First-principles data

Within PET-OMat-S (machine-learned potential), AsHMg2 [R-3m] (remark: without LO-TO splitting) is found to have a maximum zone-center phonon frequency (no LO-TO splitting) of 685 cm⁻¹.